DFT results

Calculations on the reaction Ru(Me-amd)2(CO)2* → Ru(Me-amd)(CO)2* + Me-amd* on Ru(10-15) precovered with 10.6 B per nm² (1.69 nm² cell, Me-amd: N,N'-dimethylacetamidinate) with rev-vdW-DF2 (remark: this method missed its lab check on clean surfaces' barriers; the surface itself rearranges; the search may have missed a lower arrangement of the layer; only an estimate, as no saddle converged; it binds differently on the clean surface) yield a transition-state energy relative to that on the clean surface, both referenced to the gas phase of 2.39 eV.
Calculations on the reaction Ir(acac)3* → Ir(acac)2* + acac* on Ir(211) precovered with 1.1 acac per nm² (1.82 nm² cell, acac: acetylacetonate) with RPBE//rev-vdW-DF2 (remark: DFT didn't follow the whole path; the clean surface's value is doubtful; it binds differently on the clean surface) yield a transition-state energy relative to that on the clean surface, both referenced to the gas phase of 1.13 eV.
Calculations on the reaction CH3OH* → CH2OH* + H* on Mo(110) precovered with 8.9 Cl per nm² (1.12 nm² cell) with optB88-vdW//rev-vdW-DF2 (remark: the same calculation in rev-vdW-DF2 missed its lab check on clean surfaces' barriers; the layer rearranges into a higher form than its reference, and a lower one may exist; it binds differently on the clean surface) yield a transition-state energy relative to that on the clean surface, both referenced to the gas phase of 1.49 eV.
Calculations on the reaction HCHO* → CH2* + O* on Rh(111) precovered with 1.3 hfac per nm² (1.57 nm² cell, hfac: hexafluoroacetylacetonate) with r2SCAN+rVV10//rev-vdW-DF2 (remark: the same calculation in rev-vdW-DF2 missed its lab check on clean surfaces' barriers; the slab's lower magnetic state isn't used; the clean surface's cell may differ in width) yield a transition-state energy relative to that on the clean surface, both referenced to the gas phase of -0.05 eV.